Simulation summary

formula  space group  functional  result
AlNaO12P3Ta  R3c, No. 161  r2SCAN  E_form -2.74 eV/atom
FeNb6Ru  I4/mmm, No. 139  r2SCAN  E_form -0.09 eV/atom
CoIrSr2  R3m, No. 160  r²SCAN+rVV10  bulk modulus B 36 GPa
ScAl3 (scandium trialuminide)  R-3m, No. 166  r2SCAN  elastic stiffness constant C11 165 GPa; elastic stiffness constant C12 44.9 GPa; elastic stiffness constant C13 54.0 GPa; elastic stiffness constant C33 189 GPa; elastic stiffness constant C44 82.9 GPa; elastic stiffness constant C14 -3.6 GPa
NiSn2  P-1, No. 2  r2SCAN  imaginary dielectric function ε2 (interband only) at 0.5 eV 78; imaginary dielectric function ε2 (interband only) at 0.75 eV 57; imaginary dielectric function ε2 (interband only) at 1 eV 44; imaginary dielectric function ε2 (interband only) at 1.25 eV 40; imaginary dielectric function ε2 (interband only) at 1.5 eV 35; imaginary dielectric function ε2 (interband only) at 2 eV 22
Ca3IrN3  Cmcm, No. 63  r2SCAN  Pugh's ratio B/G 1.73; longitudinal sound velocity 5.67 km s⁻¹; sound velocity vT (shear mode) 3.24 km s⁻¹; average speed of sound 3.60 km s⁻¹; Debye temp. 430 K; minimal lattice thermal conductivity (k_min) 1.1 W m-1 K-1
Cl6CsKMn2  C2/c, No. 15  r²SCAN+U+rVV10  minimum Mn–Cl interatomic distance 2.32 Å; minimum K–Cl interatomic distance 3.03 Å; minimum Cs–Cl interatomic distance 3.47 Å
C10H12Cl2CuO6  C2/c, No. 15  r²SCAN+rVV10  E(VB) − E(VB−1) in the spin channel of the valence-band maximum 0.00 eV
Tl2Ag2US4  C2/m  r2SCAN  magnitude of the U spin magnetic moment with spin-orbit coupling 1.83 Bohr magnetons; total spin mag. moment incl. SO coupling 1.91 μB per formula unit
Ba3Ge6N2O12  P-3, No. 147  r2SCAN  pressure coefficient of the band gap dE_g/dP 33.0 meV/GPa; theoretical bandgap volume deformation potential αV -2.15 eV; inverse volume compressibility 64.9 GPa
La2P4ScY  P2/m, No. 10  r2SCAN  volume-normalised absorption cross-section of a small spherical particle in water over 400–700 nm 11 μm²/μm³; volume-normalised absorption cross-section of a small spherical particle in water over 700–1350 nm 4.5 μm²/μm³
Br2IIn  C2/m, No. 12  r²SCAN+rVV10  hole mass 2° off [101] 0.57 m₀; hole effective mass along the b axis 2.2 m₀; hole mass 2° off [10−1] 4.5 m₀
FeHf8Te6  Pmmn, No. 59  r2SCAN  elastic stiffness constant C11 118 GPa; elastic stiffness constant C12 49.9 GPa; elastic stiffness constant C13 27.1 GPa; elastic stiffness constant C22 135 GPa; elastic stiffness constant C23 32.7 GPa; elastic stiffness constant C33 121 GPa
C18H20Cl6N2O2Pt  P-1, No. 2  r²SCAN+rVV10  elastic stiffness constant C24 2.0 GPa; elastic stiffness constant C25 -0.9 GPa; elastic stiffness constant C26 2.2 GPa; elastic stiffness constant C34 -4.5 GPa; elastic stiffness constant C35 0.1 GPa; elastic stiffness constant C36 3.6 GPa
HfMn6Sn6  P6/mmm, No. 191  r2SCAN  magnitude of the Mn quadrupole coupling constant 29.7 MHz; highest ν_NQR(Mn) 8.69 MHz
AlCsF6Pd  Pnma, No. 62  r²SCAN shifted to the HSE06 gap  refractive index na at 589 nm 1.58; index of refraction for b-polarized light (589 nm) 1.52; refractive index at 589 nm for light polarized along c 1.52
La4SbP2Se  P2/m  r²SCAN+rVV10  unscreened plasma frequency 3.20 eV; Fermi velocity vF (rms) 6.44 ×10⁵ m/s; ρ0λ product 31.0 ×10⁻¹⁶ Ω m²; plasma frequency along the direction where it is lowest 3.12 eV; highest plasma frequency ωp in any direction 3.25 eV; ρ0λ along the best axis 30.4 ×10⁻¹⁶ Ω m²
Cd2Pr  P6/mmm, No. 191  r2SCAN  resistivity–mean free path product along the worst axis 16.5 ×10⁻¹⁶ Ω m²
Ba6Pd2PtRh  R3, No. 146  r2SCAN  modulus of elasticity in shear 9.6 GPa; elastic modulus (E) 25.7 GPa; ν 0.33; ρ 5.71 g/cm^3; inverse volume compressibility 25.9 GPa; universal elastic anisotropy index 0.21
Ag2CaSe4Sn  Imma, No. 74  r2SCAN  L* 64; a* coordinate in CIELAB color space -3; b* 4; CIELAB chroma 5
As2RbSe4  P-1, No. 2  r²SCAN+rVV10  minimum As–Se interatomic distance 2.38 Å; shortest Se–Se distance 2.41 Å; minimum Rb–Se interatomic distance 3.41 Å
TlSnBr2F  P21/m  r²SCAN+rVV10  distance to the convex hull 24 meV atom⁻¹; cohesive energy per atom 3.29 eV/atom; ρ 6.09 g/cm^3; ΔHf (incl. SOC) -1.313 eV/atom
Mg3Zn8In  P3m1  r2SCAN  volume 16.4 A^3/atom
AlAuTi2  P4/mmm, No. 123  r2SCAN  volume 16.3 A^3/atom